Simulation summary

Formula; Space group; Case; Theory; Calculated band gap Eg [eV]; measured
Ba2TiSnO6; #123; ε_biax = -0.5% in the (001) plane; LDA; 1.41; -
CrReS6; #83; -; r2SCAN; 0.00; -
GaIn2BN4; #8; at 4 gigapascals; PBE; 0.40; -
rock-salt RbBr; Fm-3m; -; PBEsol; 4.15; band gap 7.4 eV (rocksalt)
half-Heusler TiCoSb; F-43m; -; PBE0; 2.17; -
Cd5S2Se2Te; #119; ε_biax = +0.75% in the (100) plane; r2SCANh; 1.40; -
Ni2AsSb; #187; at 8 gigapascals; r2SCAN+SOC; 0.00; -
wurtzite GeC; -; at 4.5 gigapascals; HSE06@PBE; 3.28; -